First-principles data

gaseous ReCl4, name: rhenium tetrachloride
functional: G0W0@ωB97X-D3(BJ)//ωB97X-D3(BJ)
remark: not checked against measurements
binding energy of occupied level 1 (counted from the highest, with levels of like energy grouped): 8.8 eV
binding energy of occupied level 2 (counted from the highest, with levels of like energy grouped): 9.5 eV
binding energy of occupied level 3 (counted from the highest, with levels of like energy grouped): 9.7 eV
binding energy of occupied level 4 (counted from the highest, with levels of like energy grouped): 11.7 eV
binding energy of occupied level 5 (counted from the highest, with levels of like energy grouped): 12.0 eV
binding energy of occupied level 6 (counted from the highest, with levels of like energy grouped): 12.3 eV

gaseous SeCl(NHMe), name: chloro(methylamido)selenium
functional: G0W0@ωB97X-D3(BJ)//ωB97X-D3(BJ)
binding energy of occupied level 1 (counted from the highest, with levels of like energy grouped): 9.0 eV
binding energy of occupied level 2 (counted from the highest, with levels of like energy grouped): 10.2 eV
binding energy of occupied level 3 (counted from the highest, with levels of like energy grouped): 11.4 eV
binding energy of occupied level 4 (counted from the highest, with levels of like energy grouped): 12.1 eV
binding energy of occupied level 5 (counted from the highest, with levels of like energy grouped): 12.9 eV
binding energy of occupied level 6 (counted from the highest, with levels of like energy grouped): 14.1 eV

gaseous cyclohexanone
functional: G0W0@ωB97X-D3(BJ)//ωB97X-D3(BJ)
binding energy of occupied level 1 (counted from the highest, with levels of like energy grouped): 9.5 eV
binding energy of occupied level 2 (counted from the highest, with levels of like energy grouped): 11.9 eV
binding energy of occupied level 3 (counted from the highest, with levels of like energy grouped): 12.2 eV
binding energy of occupied level 4 (counted from the highest, with levels of like energy grouped): 12.9 eV
binding energy of occupied level 5 (counted from the highest, with levels of like energy grouped): 13.0 eV
binding energy of occupied level 6 (counted from the highest, with levels of like energy grouped): 13.9 eV

gaseous V(NEtMe), name: (ethylmethylamido)vanadium
functional: G0W0@ωB97X-D3(BJ)//ωB97X-D3(BJ)
remark: not checked against measurements
binding energy of occupied level 1 (counted from the highest, with levels of like energy grouped): 6.3 eV
binding energy of occupied level 2 (counted from the highest, with levels of like energy grouped): 7.2 eV
binding energy of occupied level 3 (counted from the highest, with levels of like energy grouped): 7.5 eV
binding energy of occupied level 4 (counted from the highest, with levels of like energy grouped): 8.1 eV
binding energy of occupied level 5 (counted from the highest, with levels of like energy grouped): 10.9 eV
binding energy of occupied level 6 (counted from the highest, with levels of like energy grouped): 12.3 eV

gaseous LuF, name: lutetium monofluoride
functional: G0W0@ωB97X-D3(BJ)//ωB97X-D3(BJ)
remark: not checked against measurements
binding energy of occupied level 1 (counted from the highest, with levels of like energy grouped): 7.1 eV
binding energy of occupied level 2 (counted from the highest, with levels of like energy grouped): 14.1 eV
binding energy of occupied level 3 (counted from the highest, with levels of like energy grouped): 14.5 eV
binding energy of occupied level 4 (counted from the highest, with levels of like energy grouped): 17.5 eV
binding energy of occupied level 5 (counted from the highest, with levels of like energy grouped): 33.9 eV
binding energy of occupied level 6 (counted from the highest, with levels of like energy grouped): 37.5 eV

gaseous SeCl2, name: selenium dichloride
functional: G0W0@ωB97X-D3(BJ)//ωB97X-D3(BJ)
binding energy of occupied level 1 (counted from the highest, with levels of like energy grouped): 9.4 eV
binding energy of occupied level 2 (counted from the highest, with levels of like energy grouped): 12.2 eV
binding energy of occupied level 3 (counted from the highest, with levels of like energy grouped): 12.5 eV
binding energy of occupied level 4 (counted from the highest, with levels of like energy grouped): 13.6 eV
binding energy of occupied level 5 (counted from the highest, with levels of like energy grouped): 14.3 eV
binding energy of occupied level 6 (counted from the highest, with levels of like energy grouped): 15.1 eV

gaseous ZnMe(NMe2), name: (dimethylamido)(methyl)zinc
functional: G0W0@ωB97X-D3(BJ)//ωB97X-D3(BJ)
binding energy of occupied level 1 (counted from the highest, with levels of like energy grouped): 7.8 eV

gaseous IF7, name: iodine heptafluoride
functional: G0W0@ωB97X-D3(BJ)//ωB97X-D3(BJ)
binding energy of occupied level 1 (counted from the highest, with levels of like energy grouped): 14.6 eV
binding energy of occupied level 2 (counted from the highest, with levels of like energy grouped): 15.6 eV
binding energy of occupied level 3 (counted from the highest, with levels of like energy grouped): 16.4 eV
binding energy of occupied level 4 (counted from the highest, with levels of like energy grouped): 17.3 eV
binding energy of occupied level 5 (counted from the highest, with levels of like energy grouped): 17.9 eV
binding energy of occupied level 6 (counted from the highest, with levels of like energy grouped): 18.4 eV

gaseous MgCpPh, name: (cyclopentadienyl)(phenyl)magnesium
functional: G0W0@ωB97X-D3(BJ)//ωB97X-D3(BJ)
binding energy of occupied level 1 (counted from the highest, with levels of like energy grouped): 8.7 eV

gaseous Zr(OiPr)2, name: diisopropoxozirconium
functional: G0W0@ωB97X-D3(BJ)//ωB97X-D3(BJ)
remark: not checked against measurements; a ground state's spin is unsure; spin-contaminated
binding energy of occupied level 1 (counted from the highest, with levels of like energy grouped): 5.8 eV
binding energy of occupied level 2 (counted from the highest, with levels of like energy grouped): 10.6 eV
binding energy of occupied level 3 (counted from the highest, with levels of like energy grouped): 10.8 eV
binding energy of occupied level 4 (counted from the highest, with levels of like energy grouped): 12.9 eV
binding energy of occupied level 5 (counted from the highest, with levels of like energy grouped): 13.2 eV
binding energy of occupied level 6 (counted from the highest, with levels of like energy grouped): 13.7 eV

gaseous RhCl(NH2), name: amidochlororhodium
functional: G0W0@ωB97X-D3(BJ)//ωB97X-D3(BJ)
remark: not checked against measurements; a ground state's spin is unsure
binding energy of occupied level 1 (counted from the highest, with levels of like energy grouped): 9.0 eV
binding energy of occupied level 2 (counted from the highest, with levels of like energy grouped): 9.1 eV
binding energy of occupied level 3 (counted from the highest, with levels of like energy grouped): 9.4 eV
binding energy of occupied level 4 (counted from the highest, with levels of like energy grouped): 9.6 eV
binding energy of occupied level 5 (counted from the highest, with levels of like energy grouped): 9.8 eV
binding energy of occupied level 6 (counted from the highest, with levels of like energy grouped): 10.2 eV

gaseous Et2O, name: diethyl ether
functional: G0W0@ωB97X-D3(BJ)//ωB97X-D3(BJ)
binding energy of occupied level 1 (counted from the highest, with levels of like energy grouped): 10.0 eV
binding energy of occupied level 2 (counted from the highest, with levels of like energy grouped): 11.8 eV
binding energy of occupied level 3 (counted from the highest, with levels of like energy grouped): 12.6 eV
binding energy of occupied level 4 (counted from the highest, with levels of like energy grouped): 12.6 eV
binding energy of occupied level 5 (counted from the highest, with levels of like energy grouped): 13.5 eV
binding energy of occupied level 6 (counted from the highest, with levels of like energy grouped): 14.2 eV